| Crystal | Symmetry | Functional | Density of states within about 0.2 eV of the Fermi level [states/eV per atom] | Mean Fermi velocity [10⁵ m/s] | Drude plasma energy (mean over directions) [eV] | Resistivity times mean free path, ρλ (mean over directions) [10⁻¹⁶ Ω m²] |
|---|---|---|---|---|---|---|
| NbWSiP | Imm2 | r2SCAN | 0.167 | 3.777 | 2.088 | 60.93 |